Computed values

zinc-blende GeC (F-43m) / GGA-PBEsol / bulk modulus: 185 GPa
cubic CdSe (Fm-3m) / PW91 / bulk modulus: 63 GPa; vs experimental value: bulk modulus 74 GPa (6-coordinate, high-pressure phase)
cubic Rb4SnS4 (P-43m) / GGA-PBE / bulk modulus: 13 GPa
Ta2VN3 (P-6) / PET-OMAD-S (machine-learned potential) / bulk modulus: 292 GPa
LaSc2RuO6 (R3) / GGA-PBEsol / bulk modulus: 159 GPa
tetragonal KGdRu2S6 (P4/mmm) / PET-OMat-S (machine-learned potential) / bulk modulus: 90 GPa
rhombohedral SnGeSi8 (R3m) / PET-OMAD-S (machine-learned potential) / bulk modulus: 78 GPa
cubic In3BP4 (P-43m) / PET-OMat-S (machine-learned potential) / bulk modulus: 74 GPa
trigonal HfTe2 (P-3m1) / vdW-DF-cx / bulk modulus: 36 GPa
tetragonal Zn2SSe (P-4m2) / revPBE+D3(BJ) / bulk modulus: 73 GPa
Pd3Cu (Cmmm) / PET-OMat-S (machine-learned potential) / bulk modulus: 161 GPa
rhombohedral La2Au4AgIn (R-3m) / MACE-MPA-0 (machine-learned potential) (remark: doubtful: it relaxed to a cell whose proportions differ from the given one's by over 8%) / bulk modulus: 66 GPa
trigonal Cd2ZnS3 (P3m1) / Stillinger-Weber (force field) / bulk modulus: 74 GPa
monoclinic BaCaMg4P4 (P2/m) / PET-OMat-S (machine-learned potential) / bulk modulus: 53 GPa
zinc-blende InSb / GGA-PBEsol / bulk modulus: 43 GPa; vs experimental value: bulk modulus 48.31 GPa
cubic CsCdBr3 (Pm-3m), on the lattice of CsPbBr3 / LDA / bulk modulus: 12 GPa